According to GGA-PBEsol, F at the Σ13 (431)[-111] symmetric tilt grain boundary in fcc Cu (1.02 solute atoms per nm²) (remark: the same calculation in r2SCAN missed its lab check) has a most negative segregation energy among the sites, from the most stable site in bulk Cu (negative = attractive) of -1.27 eV.